Simulation summary

We ran r2SCAN on P4 Se1 Te3 Y8 (space group Imm2, no. 44) and found that its crystal density is 5.297 g cm⁻³, its average nearest-neighbour interatomic distance is 2.862 Å, its a is 4.089 Å, its b lattice parameter is 28.09 Å, its lattice constant c is 7.080 Å and its mean separation ⟨d⟩ between tellurium and its 6 closest neighbors is 3.128 Å. When a Si-for-Al substitution (site 6 of 6) in Al6 Co1 Cu3 (space group P3m1, no. 156) (substitution level 1/18) is calculated with WC (remark: doubtful: it includes the strain energy of another functional's geometry), the substitutional energy is 0.79 eV. When the (100) facet of Ga5 P1 Sb4 (space group Imm2, no. 44) (4.2-Å-thick slab) is calculated with PBEsol, the computed minimum direct band gap is 1.284 eV. When the (110) surface of TaPd2Cu (space group P4/mmm) (10.0 Å film) is calculated with sX-LDA, the work function is 4.50 eV. We ran r2SCAN+rVV10 on Cr substituting for Mn in MnFeCo3Ni3 (space group Pmmm) (1 in 4) (remark: doubtful: it includes the strain energy of another functional's geometry) and found that its substitutional energy is 1.38 eV. When a neutral I interstitial in Y6RuI10 (space group P-1) (34-atom cell) is calculated with HSE06, the greatest distance moved by any host atom is 1.226 Å. When the (010) facet of orthorhombic-I ZrO2 (15.1-Å-thick slab) is calculated with HISS, the EA is 2.90 eV. When ZrO2 (phase not stated) is measured, the electron affinity is 2.5 eV. When an isolated sheet of Ga1 In1 Se3 (space group Cmc21, no. 36) (2-layer) is calculated with r2SCAN+rVV10 (remark: doubtful), the m_h* (harmonic average over directions) is 0.604 mₑ.